DFT results

According to RPBE at r²SCAN's lattice, a B substitutional on Si adjacent to a native C interstitial in 4H-silicon carbide (polytype 4H, total charge Q = -1, local symmetry Cs) has a minimum B-C bond distance at the defect site of 1.490 Å.

At the r²SCAN level, a substitutional B atom adjacent to a C interstitial in silicon (q = +1, C3v) (remark: the structure may be metastable in r2SCAN) shows a B-C bond distance at the defect in the 64-site cell with one k-point of 1.421 Å and a total spin moment m<sub>spin</sub> of 0 Bohr magnetons.

At the RPBE at r²SCAN's lattice level, a B interstitial in carbon (space group Fd-3m) (net charge +1, Cs with pseudo-C2v symmetry) (remark: the structure may be metastable in r2SCAN) shows a minimum B-C bond distance at the defect site of 1.328 Å.